{"compound": "monoclinic ordered Rb0.5K0.5Al0.5Ga0.5H4", "space_group": "P2/m", "method": "DFT (PBEsol)", "mixing energy relative to RbKAl2H8 and RbKGa2H8 in the Cmmm structure [meV per atom]": 3.746}